DFT results

Within DFT-PBEsol, cubic La3NdSi4O5N6 [P213, cubic] is found to have a density of 5.21 g/cm³ and an energy above competing phases of 39 meV/atom.
Within DFT (r2SCAN), tetragonal Ta2V4O15 [P4/n, tetragonal] is found to have a density of 5.03 g/cm³, an energy above competing phases of 40 meV/atom and a cohesive energy of 6.35 eV/atom.
SnSi23O48 [Cmmm] was studied in DFT (r2SCAN), where its density equals 4.44 g/cm³, its energy above competing phases equals 165 meV/atom and its cohesive energy equals 6.24 eV/atom.
Within r2SCAN+rVV10, trigonal CsLa2PS2 [P-3m1, trigonal] is found to have a density of 4.55 g/cm³, an energy above competing phases of 4 meV/atom and a cohesive energy of 5.22 eV/atom.
tetragonal Zr2Ge [I4/mcm, tetragonal] was studied in DFT (r2SCAN), where its density equals 7.05 g/cm³, its energy above competing phases equals -25 meV/atom, its cohesive energy equals 5.89 eV/atom and its states at Fermi level equals 0.45 per eV per atom.
Within DFT (r2SCAN), tetragonal ZnO [P42/mnm, tetragonal] is found to have a density of 5.47 g/cm³, an energy above competing phases of 33 meV/atom and a cohesive energy of 3.76 eV/atom. When ZnO (P63mc) is measured, the cohesive energy is 173.8 kcal/mol, or 3.768 eV per atom. When ZnO (phase not stated) is measured, the density is 5606 kg/m³ (hexagonal).
PtW7O24 [P-1] was studied in r2SCAN+U, where its density equals 7.52 g/cm³ and its energy above competing phases equals 75 meV/atom.
Within DFT (r2SCAN), triclinic In(TeO4)(OH) [P-1, triclinic] is found to have a density of 4.56 g/cm³, an energy above competing phases of 147 meV/atom and a cohesive energy of 3.83 eV/atom.
Within DFT (r2SCAN), Zr3Te2 [I4/mmm] is found to have a density of 6.61 g/cm³, an energy above competing phases of 29 meV/atom, a cohesive energy of 5.17 eV/atom and a states at Fermi level of 0.37 per eV per atom.
YPt5Sb [R-3] was studied in DFT (r2SCAN), where its density equals 15.42 g/cm³, its cohesive energy equals 5.72 eV/atom and its states at Fermi level equals 0.42 per eV per atom.
Within r2SCAN+rVV10, rhombohedral KYTe2 [R-3m, rhombohedral] is found to have a density of 4.55 g/cm³, an energy above competing phases of -161 meV/atom and a cohesive energy of 4.23 eV/atom.
Within DFT (r2SCAN), rhombohedral ScGe6Te2 [R-3m, rhombohedral] is found to have a density of 5.22 g/cm³, an energy above competing phases of 37 meV/atom, a cohesive energy of 3.91 eV/atom and a states at Fermi level of 0.07 per eV per atom.
orthorhombic LiSr3PaN4 [Pnna, orthorhombic] was studied in DFT (r2SCAN), where its density equals 5.45 g/cm³, its energy above competing phases equals 215 meV/atom and its cohesive energy equals 4.58 eV/atom.
Within DFT (r2SCAN), trigonal Ti3MoAl2 [P-3m1, trigonal] is found to have a density of 5.10 g/cm³, an energy above competing phases of -30 meV/atom, a cohesive energy of 4.90 eV/atom and a states at Fermi level of 0.34 per eV per atom.
Within DFT (r2SCAN), ScTi2Ru3 [Cmmm] is found to have a density of 8.19 g/cm³, an energy above competing phases of 11 meV/atom, a cohesive energy of 6.14 eV/atom and a states at Fermi level of 0.29 per eV per atom.
orthorhombic Ta8N13 [Pmm2, orthorhombic] was studied in DFT (r2SCAN), where its density equals 9.92 g/cm³, its energy above competing phases equals 39 meV/atom, its cohesive energy equals 7.23 eV/atom and its states at Fermi level equals 0.11 per eV per atom.
hexagonal YScZrPbB3N [P-6m2, hexagonal] was studied in DFT (r2SCAN), where its density equals 7.02 g/cm³, its energy above competing phases equals 149 meV/atom, its cohesive energy equals 6.04 eV/atom and its states at Fermi level equals 0.24 per eV per atom.
Within DFT (r2SCAN), LiMoP [Pmmn] is found to have a density of 4.71 g/cm³, a cohesive energy of 4.12 eV/atom and a states at Fermi level of 0.22 per eV per atom.
Within DFT (r2SCAN), monoclinic Bi2Si2O7 [C2/m, monoclinic] is found to have a density of 6.38 g/cm³, an energy above competing phases of 53 meV/atom and a cohesive energy of 5.31 eV/atom.
Within DFT (r2SCAN), monoclinic TiSi8N12 [P21/m, monoclinic] is found to have a density of 3.24 g/cm³, an energy above competing phases of 45 meV/atom and a cohesive energy of 6.02 eV/atom.
trigonal Li6UHf2N6 [P-31m, trigonal] was studied in DFT (r2SCAN), where its density equals 7.61 g/cm³, its energy above competing phases equals 36 meV/atom and its cohesive energy equals 5.01 eV/atom.
orthorhombic Nb16Co15Ge16 [Pmm2, orthorhombic] was studied in DFT (r2SCAN), where its density equals 8.12 g/cm³, its energy above competing phases equals 37 meV/atom, its cohesive energy equals 5.47 eV/atom and its states at Fermi level equals 0.16 per eV per atom.
Within DFT (r2SCAN), cubic Ga16BiAs15 [I-43m, cubic] is found to have a density of 5.47 g/cm³, an energy above competing phases of 13 meV/atom and a cohesive energy of 3.25 eV/atom.
monoclinic HgCd2O2(OH)Cl [C2/m, monoclinic] was studied in r2SCAN+rVV10, where its density equals 6.88 g/cm³, its energy above competing phases equals 46 meV/atom and its cohesive energy equals 3.02 eV/atom.
Within DFT (r2SCAN), monoclinic SnF3 [C2/c, monoclinic] is found to have a density of 4.64 g/cm³, an energy above competing phases of -16 meV/atom and a cohesive energy of 4.08 eV/atom.
Within r2SCAN+rVV10, π-GeS is found to have a density of 4.09 g/cm³ and a cohesive energy of 3.81 eV/atom. Experimentally, GeS (Pnma) has a cohesive energy of 715 kJ/mol (heats of formation). Experimentally, GeS (amorphous) has a density of 3.31 g/cm³ (freshly precipitated powder).
Within r2SCAN+U, SrCa3Mn8O16 [P21/m] is found to have a density of 4.78 g/cm³ and an energy above competing phases of 6 meV/atom.
Within DFT (r2SCAN), InZr3N5 [Cmcm] is found to have a density of 6.67 g/cm³, an energy above competing phases of 99 meV/atom and a cohesive energy of 6.15 eV/atom.
monoclinic SiO2 [P2/m, monoclinic] was studied in r2SCAN+rVV10, where its density equals 2.24 g/cm³ and its cohesive energy equals 6.52 eV/atom. Measurements on SiO2 (phase not stated) find a density of 2.65 g/cm³ (crystalline). Measurements on SiO2 (α) find a cohesive energy of 1851 kJ/mol, or 6.395 eV per atom (0 K, from formation enthalpies).
hexagonal YMn3SnB [P6/mmm, hexagonal] was studied in DFT (r2SCAN), where its density equals 6.78 g/cm³, its energy above competing phases equals 166 meV/atom, its cohesive energy equals 4.14 eV/atom and its states at Fermi level equals 0.50 per eV per atom.
Zr2Au2N [R-3m] was studied in DFT (r2SCAN), where its density equals 11.50 g/cm³, its energy above competing phases equals 155 meV/atom, its cohesive energy equals 5.61 eV/atom and its states at Fermi level equals 0.58 per eV per atom.
tetragonal Sc2GeS [P4/nmm, tetragonal] was studied in DFT (r2SCAN), where its density equals 4.15 g/cm³, its energy above competing phases equals 73 meV/atom, its cohesive energy equals 5.19 eV/atom and its states at Fermi level equals 0.28 per eV per atom.